Computed values

amorphous In-Ga-Zn-O (In:Ga:Zn = 10:1:1), Zn atom (bonded to 5 O; 2.34 Å from the defect) at an O vacancy holding two H (charge +2; as one H on metal and a hydroxyl; the missing O was bonded to 2 In, 1 Ga and 1 Zn; nearest metals In at 2.1 Å, Zn at 2.2 Å, In at 2.2 Å, Ga at 2.4 Å and Ga at 3.7 Å) by r²SCAN (remark: not checked against measurements; a learned potential made the glass; without the cell's charged background, about 0.2 eV higher per unit of positive charge; with the core hole its sign may differ) → Zn 1s XPS binding energy shift (initial-state approximation) referenced to the mean of all Zn sites in the defect-free film -0.35 eV, initial-state ΔBE(Zn 1s) vs. the same atom without the defect 0.14 eV